{"formula": "CaBa3SbTe2Cl", "sg": "Immm, orthorhombic", "xc": "PET-MAD-S 1.6 (machine-learned potential)", "ΘD (elastic) [K]": 194.2}
{"formula": "HfZrSiP", "sg": "R3m", "xc": "DFT-PBEsol", "ΘD (elastic) [K]": 304.0}
{"formula": "Li2SiSSe2", "sg": "Imm2", "xc": "LC-ωPBE", "ΘD (elastic) [K]": 272.3}
{"formula": "CaZnSbH", "sg": "R-3m", "xc": "DFT-PBEsol", "ΘD (elastic) [K]": 320.0}